First-principles data

| compound | symmetry | system | functional | remark | result |
|---|---|---|---|---|---|
| K2PbCl4 | C2/m | - | r²SCANh | - | calculated smallest valence-to-conduction band gap at the same k-point 4.552 eV |
| WPd7Pt | Imm2 | - | r2SCAN | - | lattice parameter along the a axis 3.930 Å; b-axis lattice constant 8.272 Å; unit cell dimension c 8.284 Å; volumetric mass density 13.86 g/cm³; mean distance to the closest neighbouring atom 2.689 Å |
| CaAuLi3 | I4mm | - | SOGGA | - | density of electronic states g(E) within roughly 0.2 eV on either side of the Fermi level 0.515 states/eV per atom |
| LuNiF5 | C2/c | - | r2SCAN | doubtful | effective mass of electrons 4.05 mₑ |
| In3Au2P5 | P4/mmm | on the lattice of In3Ga2P5 | r2SCAN | - | calculated band gap Eg 0.00 eV |
| Be2HgZn2Te5 | I-4m2 | - | r2SCAN | - | hole effective mass mh* harmonically averaged over directions 0.273 mₑ |
| ScBi4Se7 | P-3m1 | - | GFN1-xTB (tight binding) | - | shear modulus (VRH average) 13.75 GPa; VRH Young's modulus 33.43 GPa; elastic constant C11 63.60 GPa; elastic constant C12 21.86 GPa; elastic constant C13 7.63 GPa; elastic constant C33 16.78 GPa |
| Hf3NbCN3 | Amm2 | -1.5% biaxial strain parallel to (001) | LDA | - | density of electronic states g(E) within roughly 0.2 eV on either side of the Fermi level 0.289 states/eV per atom |
| Hg3Zn2S5 | R3m | +2% biaxial strain in the (11-20) plane | HSE06 | - | unit cell dimension c 51.05 Å; volumetric mass density 6.168 g/cm³; mean distance to the closest neighbouring atom 2.465 Å; minimum first-shell distance around S 2.359 Å; maximum distance from S to its first-shell neighbors 2.565 Å; out-of-plane strain ε⊥ for the (11-20) orientation -1.780 % |
| FeIrN4 | P21212 | - | r2SCAN | - | ΔHf 0.28 eV per atom |
| Pb2BO3Br | P321 | - | vdW-DF3-opt2 | - | average volume per atom 20.7 Å^3/atom |
| Ga5N2PBi2 | R3m | - | PET-MAD-S 1.6 (machine-learned potential) | - | ΔHf -0.05 eV per atom |